First-principles data

Si-N bond breaking by H2O (aqueous, Si3N4 cluster model Si(NH2)2F-NHSiH3), in neat water with 6 additional explicit waters, associative route by LC-ωPBE-D3(BJ)/SMD//B3LYP-D4 (remark: this method missed its lab check) -> free energy of the adduct INT4 relative to the isolated reactants at 25 °C 12.9 kJ mol⁻¹, relative free energy ΔG of the adduct IM5 at 25 °C (separated reactants taken as zero) 0.2 kJ mol⁻¹, ΔG(isolated reactants → TS6) at 25 °C with the Si-N bond breaking in TS6 11.5 kJ mol⁻¹, G(product complex) − G(separated reactants) at 25 °C -51.3 kJ mol⁻¹
the aqueous cleavage of the Si-O bond of Si(NH2)3-OSiH3 (a cluster model of silicon oxynitride) by HF with H3O⁺, 3 further explicit waters, etchant at 1 mol/L, its parts already together, associative path by PBE0-D3(BJ)/SMD//B3LYP-D4 (remark: this method missed its lab check) -> free energy of the adduct INT4 relative to the isolated reactants at 25 °C -84.3 kJ mol⁻¹, free energy of the fifth transition state (hydrogen transfer) with respect to the isolated reactants at 25 °C -72.6 kJ mol⁻¹, relative free energy ΔG of the adduct IM5 at 25 °C (separated reactants taken as zero) -70.3 kJ mol⁻¹, ΔG(isolated reactants → TS6) at 25 °C with the Si-O bond breaking in TS6 -63.8 kJ mol⁻¹, G(product complex) − G(separated reactants) at 25 °C -143.5 kJ mol⁻¹
Si-N bond breaking by H2O (aqueous, Si3N4 cluster model Si(NH2)2(OH)-NHSiH3), in neat water with 3 additional explicit waters, associative route by PBE0-D3(BJ)/SMD//B3LYP-D4 (remark: this method missed its lab check) -> free energy of the adduct INT4 relative to the isolated reactants at 25 °C 12.5 kJ mol⁻¹, G_rel of the 5th TS (Si-N bond scission, T = 25 °C, referenced to separated reactants) 18.5 kJ mol⁻¹, G(product complex) − G(separated reactants) at 25 °C -40.9 kJ mol⁻¹